Calculated properties

Formula & Case & Method & E$_{g}$ (PBEsol+U+V) [eV] \\
\hline
wolframite-type MnMoO$_{4}$ & element: Mn & PBEsol+U+V (U and V by linear response) & 2.74 \\